First-principles data

zinc-blende ZnS (F-43m), I incorporated on the S sublattice (I_S) by r2SCAN with HSE06 band edges (remark: this method missed its lab check) → maximum stable charge state, q_max 1 e, minimum stable charge state 0.00 e
rhombohedral barium titanium oxide, Si interstitial defect (Si_i) by r2SCAN with HSE06 band edges (remark: a lower state may be missing; a further charge may be stable) → maximum stable charge state, q_max 4 e, minimum stable charge state 1 e
Al7BN8 (Cm), interstitial Ni, an ordered alloy by r2SCAN with HSE06 band edges (remark: a lower state may be missing; a charge may not be stable) → maximum stable charge state, q_max 4 e
clausthalite (lead(II) selenide), O interstitial defect (O_i) by DD-RSH-CAM (remark: a further charge may be stable; a lower state may be missing; this method missed its lab check) → maximum stable charge state, q_max 0.00 e, minimum stable charge state -2 e